Formula; Space group; System; Method; Remark; Result
barium vanadium fluoride (BaV2F6); P-31m, no. 162; (11-20) facet, thickness t = 5.5 Å; HISS; not the ground state; computed band gap 3.83 eV
c-zirconium(IV) nitride; I-43d, no. 220; manganese substituting for zirconium, 1/12 substitution; rSCAN; doubtful: it includes the strain energy of another functional's geometry; substitution energy 4.87 eV